Formula, Symmetry, Functional, L* (CIELAB colour), Color coordinate a*, b* value, Chroma (C*_ab)
YCuGa2, "R-3m, No. 166", r2SCAN meta-GGA, 70, 3, 2, 4
Ti3Ta2C4, "C2/m, No. 12", r2SCAN meta-GGA, 76, -2, 4, 4
Y2Rh2ZnAl, "Ibam, No. 72", r2SCAN meta-GGA, 79, 4, 1, 4
PaCr2B6, "Immm, No. 71", r2SCAN meta-GGA, 79, 0.00, 10, 10
Ca2PtCuN, "P4/mmm, No. 123", r2SCAN meta-GGA, 78, -2, 1, 2
TiFe6Ge6, "P6/mmm, No. 191", r2SCAN meta-GGA, 78, 0.00, 5, 5
Mg2HfZr4, "Cmmm, No. 65", r2SCAN meta-GGA, 83, 2, 3, 4
BaMgAuGa2, "Imm2, No. 44", r2SCAN meta-GGA, 82, -3, 3, 5
MgNiRuSn, "F-43m, No. 216", r2SCAN meta-GGA, 74, 2, 4, 5
Mg5Rh2Pt, "Pbam, No. 55", r2SCAN meta-GGA, 79, 1, -1, 1
Rb2Pd3P2, "C2, No. 5", r²SCAN+rVV10, 63, 14, 5, 15
MgRuPtAl, "F-43m, No. 216", r2SCAN meta-GGA, 78, -1, 9, 9
LaYCuZn, F-43m, r2SCAN meta-GGA, 74, 6, 0.00, 6
Au5Sb, "P-62m, No. 189", r2SCAN meta-GGA, 87, 1, 8, 8
CaIrZnGe, "R3m, No. 160", r2SCAN meta-GGA, 78, 3, 3, 4
InZr5S8, "C2/m, No. 12", r2SCAN meta-GGA, 53, 3, -11, 11
YIr2In5, "Immm, No. 71", r2SCAN meta-GGA, 77, -1, 0.00, 1
La2NiP2, "P63/mmc, No. 194", r2SCAN meta-GGA, 70, 3, 10, 11
MgHf2Ru5B2, "P4/mbm, No. 127", r2SCAN meta-GGA, 73, 0.00, -2, 2
Ti2Rh2In, "P4/mbm, No. 127", r2SCAN meta-GGA, 81, -1, 5, 5
Mg2HfIn, "P4/mmm, No. 123", r2SCAN meta-GGA, 79, -3, 3, 4
Sc4As2TeSe, P2/m, r2SCAN meta-GGA, 62, -1, -3, 3
TaMnPt2, "P4/mmm, No. 123", r2SCAN meta-GGA, 80, 1, 0.00, 1
MgCu4As2, P42/mnm, r2SCAN meta-GGA, 79, -7, 0.00, 7